Relaxed structures from a DFT study of MgZnO2 (Pmc21) with Mo on 6.25% of the Mg sites (1.3×10²¹ cm⁻³); ordered alloy, periodic array of neutral dopants, at the undoped r2SCAN lattice

They can include metastable forms, forms that only their symmetry keeps from distorting, and reference structures, such as a clean host or a free molecule. Many lattices were held, and may come from another functional.

A doped cell (15 Mg, 1 Mo, 32 O and 16 Zn atoms, net moment 1 μB), relaxed in r2SCAN on the undoped crystal's lattice:
64
Lattice="6.5291 5.614 5.1527 -6.5291 -5.614 5.1527 6.5291 -5.614 -5.1527" pbc="T T T"
Mg 3.267 -6.569 -2.571
Zn 4.828 -3.707 -2.53
Zn 8.23 -3.707 -2.53
O 6.529 -4.715 -2.138
O 3.253 -4.705 -1.948
Mg 6.529 -4.645 -0.087
Zn 1.637 -7.414 -0.04
Mg 0 -4.66 0.017
Mg 3.279 -4.667 0.025
Zn 1.715 -1.93 -0.039
Zn 4.905 -1.86 0.028
Zn 8.153 -1.86 0.028
Mo 0 -10.401 0.333
O 1.687 -9.307 0.593
O 0 -6.535 0.616
O 3.263 -6.531 0.617
O 1.642 -3.768 0.595
O 4.923 -3.758 0.584
O 8.135 -3.758 0.584
O 3.254 -0.899 0.611
O 6.529 -0.898 0.602
O 9.804 -0.899 0.611
O 0 -1.084 0.676
Mg -3.266 -6.565 2.579
Mg 0 -6.566 2.588
Mg 3.266 -6.565 2.579
Zn -1.641 -3.756 2.584
Zn 1.641 -3.756 2.584
Zn 4.919 -3.752 2.592
Zn 8.139 -3.752 2.592
Mg 3.262 -0.955 2.582
Mg 6.529 -0.944 2.565
Zn 4.91 1.858 2.584
Zn 8.148 1.858 2.584
Mg 0 -1.05 2.681
O 4.903 -1.86 3.141
O 8.155 -1.86 3.141
O -1.636 -7.459 3.186
O 1.636 -7.459 3.186
O -3.279 -4.699 3.171
O 0 -4.693 3.177
O 3.279 -4.699 3.171
O -1.658 -1.883 3.198
O 1.658 -1.883 3.198
O 3.276 0.909 3.205
O 6.529 0.91 3.203
O 6.529 -4.692 3.346
Mg -3.233 -4.657 5.127
Mg 3.233 -4.657 5.127
Mg 0 -4.648 5.146
Zn 4.892 -1.8 5.113
Zn 4.814 3.684 5.114
Zn -1.637 -1.871 5.191
Zn 1.637 -1.871 5.191
Mg 3.25 0.947 5.177
O 4.842 -3.693 5.746
O 0 -0.875 5.744
O 4.887 1.846 5.748
O -1.627 -3.754 5.751
O 1.627 -3.754 5.751
O 3.266 -0.917 5.77
Mg 0 -0.923 7.731
O -1.623 -1.857 8.302
O 1.623 -1.857 8.302

A doped cell (15 Mg, 1 Mo, 32 O and 16 Zn atoms, net moment 3 μB), relaxed in r2SCAN on the undoped crystal's lattice:
64
Lattice="6.5291 5.614 5.1527 -6.5291 -5.614 5.1527 6.5291 -5.614 -5.1527" pbc="T T T"
Mg 3.261 -6.563 -2.57
Zn 4.815 -3.727 -2.536
Zn 8.3 -3.69 -2.494
O 6.568 -4.681 -2.186
O 3.243 -4.704 -1.935
Mg 6.536 -4.653 -0.109
Zn 1.661 -7.366 -0.047
Mg -0.005 -4.666 0.016
Mg 3.267 -4.626 0.031
Zn 1.615 -1.859 -0.004
Zn 4.889 -1.874 0.024
Zn 8.126 -1.879 0.028
Mo 0.147 -10.19 0.301
O 1.878 -9.246 0.601
O -0.013 -6.557 0.611
O 3.278 -6.493 0.609
O 4.939 -3.766 0.59
O 8.147 -3.782 0.567
O 1.618 -3.732 0.593
O -0.121 -0.969 0.624
O 3.247 -0.916 0.614
O 6.509 -0.91 0.609
O 9.753 -0.933 0.616
Mg -0.009 -6.575 2.585
Mg 3.265 -6.556 2.565
Zn 4.925 -3.758 2.596
Zn -1.622 -3.743 2.578
Zn 1.633 -3.745 2.58
Zn 8.188 -3.74 2.563
Mg -0.022 -1.022 2.606
Mg 3.263 -0.969 2.588
Mg 6.517 -0.954 2.577
Zn 4.934 1.867 2.584
Zn 8.144 1.87 2.589
O 8.154 -1.862 3.142
O -1.641 -7.477 3.178
O 1.637 -7.448 3.181
O -3.254 -4.711 3.157
O 0.005 -4.704 3.178
O 3.276 -4.695 3.161
O -1.656 -1.868 3.196
O 1.627 -1.863 3.176
O 4.897 -1.88 3.167
O 3.313 0.894 3.215
O 6.537 0.902 3.205
O 6.579 -4.665 3.37
Mg -3.146 -4.688 5.111
Mg 0.016 -4.661 5.146
Mg 3.19 -4.709 5.118
Zn 4.882 -1.888 5.146
Zn 4.795 3.696 5.118
Zn -1.628 -1.86 5.189
Zn 1.617 -1.873 5.175
Mg 3.272 0.918 5.185
O 4.891 1.844 5.749
O 1.622 -3.752 5.752
O 4.78 -3.816 5.758
O -1.582 -3.743 5.752
O 3.268 -0.952 5.768
O 0.003 -0.863 5.762
Mg 3.253 -0.97 7.732
Mg -0.003 -0.914 7.753
O 1.611 -1.852 8.323
O -1.635 -1.85 8.297

A doped cell (15 Mg, 1 Mo, 32 O and 16 Zn atoms, net moment 3.9 μB), relaxed in r2SCAN on the undoped crystal's lattice:
64
Lattice="6.5291 5.614 5.1527 -6.5291 -5.614 5.1527 6.5291 -5.614 -5.1527" pbc="T T T"
Mg 3.272 -6.569 -2.575
Zn 4.815 -3.733 -2.515
Zn 8.243 -3.733 -2.515
O 6.529 -4.667 -2.075
O 3.231 -4.715 -1.936
Mg 6.529 -4.673 -0.058
Zn 1.607 -7.478 -0.02
Mg 3.248 -4.673 0.026
Mg 0 -4.632 0.001
Zn 1.638 -1.858 -0.012
Zn 4.908 -1.891 0.015
Zn 8.15 -1.891 0.015
Mo 0 -9.982 0.094
O 0 -6.49 0.622
O 3.252 -6.544 0.594
O 4.907 -3.782 0.569
O 8.151 -3.782 0.569
O 1.634 -3.741 0.59
O 0 -0.966 0.61
O 3.284 -0.944 0.606
O 6.529 -0.927 0.609
O 9.774 -0.944 0.606
O 1.894 -9.353 0.652
Mg 0 -6.566 2.584
Mg 3.26 -6.584 2.555
Zn -1.615 -3.73 2.567
Zn 1.615 -3.73 2.567
Zn 4.868 -3.737 2.559
Zn 8.19 -3.737 2.559
Mg 0 -0.969 2.566
Mg 3.257 -0.955 2.578
Mg 6.529 -0.962 2.582
Zn 4.908 1.862 2.576
Zn 8.151 1.862 2.576
O -3.249 -4.709 3.146
O 3.249 -4.709 3.146
O 4.886 -1.866 3.14
O 8.173 -1.866 3.14
O -1.631 -7.47 3.178
O 1.631 -7.47 3.178
O 0 -4.698 3.187
O 6.529 -4.678 3.188
O -1.628 -1.855 3.175
O 1.628 -1.855 3.175
O 3.298 0.899 3.217
O 6.529 0.907 3.186
Mg -3.153 -4.72 5.107
Mg 3.153 -4.72 5.107
Zn 4.922 -1.864 5.133
Zn 4.891 3.756 5.14
Mg 0 -4.674 5.152
Zn -1.636 -1.876 5.165
Zn 1.636 -1.876 5.166
Mg 3.281 0.941 5.178
O -1.594 -3.756 5.744
O 1.594 -3.756 5.744
O 3.277 -0.931 5.746
O 4.895 1.873 5.742
O 4.635 -3.739 5.805
O 0 -0.904 5.756
Mg 0 -0.957 7.738
Mg 3.269 -0.97 7.708
O -1.636 -1.863 8.302
O 1.636 -1.863 8.302

A doped cell (15 Mg, 1 Mo, 32 O and 16 Zn atoms, net moment 2 μB), relaxed in r2SCAN on the undoped crystal's lattice:
64
Lattice="6.5291 5.614 5.1527 -6.5291 -5.614 5.1527 6.5291 -5.614 -5.1527" pbc="T T T"
Mg 3.314 -6.525 -2.602
Zn 4.913 -3.747 -2.455
Zn 8.188 -3.774 -2.401
O 3.277 -4.673 -1.966
O 6.508 -4.717 -1.9
Mo 0.122 -9.96 -0.052
Zn 1.419 -7.59 -0.117
Mg 3.224 -4.718 0.004
Zn 4.967 -1.954 -0.019
Zn 1.655 -1.84 0.022
Mg 6.541 -4.728 0.055
Zn 8.166 -1.874 0.052
O 3.14 -6.619 0.545
O -0.051 -0.976 0.525
O -0.044 -6.378 0.633
O 4.897 -3.838 0.594
O 8.156 -3.78 0.624
O 1.648 -3.735 0.592
O 3.374 -1.047 0.586
O 6.525 -0.911 0.577
O 9.794 -0.9 0.584
O 1.69 1 0.968
Mg 3.215 -6.597 2.52
Zn 4.833 -3.697 2.537
Mg 0.02 -0.93 2.505
Mg 6.502 -0.908 2.542
Mg -3.252 -6.592 2.58
Mg 0.016 -6.539 2.577
Zn -1.603 -3.72 2.593
Zn 1.624 -3.728 2.569
Zn 8.245 -3.638 2.609
Mg 3.245 -0.933 2.551
Zn 4.872 1.867 2.576
Zn 8.174 1.873 2.574
O 8.177 -1.74 3.005
O -1.604 -7.476 3.146
O 1.617 -7.502 3.192
O -3.252 -4.71 3.187
O 0.016 -4.676 3.21
O 3.272 -4.714 3.157
O 6.555 -4.726 3.189
O 4.883 -1.854 3.153
O -1.605 -1.836 3.162
O 1.628 -1.848 3.159
O 6.526 0.957 3.163
O 3.312 0.895 3.273
Mg -3.166 -4.791 5.149
Mg 3.26 -4.675 5.123
Zn -1.686 -1.873 5.148
Zn 1.621 -1.87 5.145
Zn 4.957 -1.786 5.141
Mg 6.52 1.051 5.137
Zn 4.853 3.74 5.115
Mg 0.019 -4.643 5.167
Mg 3.28 0.926 5.224
O -1.634 -3.765 5.742
O 1.663 -3.753 5.738
O 4.916 -3.759 5.787
O -0.021 -0.97 5.805
O 3.269 -0.961 5.769
O 4.874 1.886 5.769
Mg -0.011 -1.032 7.768
O -1.686 -1.865 8.278
O 1.649 -1.866 8.328
